First-principles data

According to r²SCAN, Mg2HgGa (Fm-3m) has a formation energy of -0.16 eV/atom.
At the r²SCAN+rVV10 level, LiAuTe (F-43m) shows a formation energy of -0.58 eV/atom.
At the r²SCAN+D4 level, AlOCl (Pca21) shows a formation energy of -2.65 eV/atom. As measured, AlOCl (orthorhombic) has a formation enthalpy of -793.3 kJ/mol (298 K).
At the r²SCAN level, Li5Cd (P-62m) shows a formation energy of -0.12 eV/atom.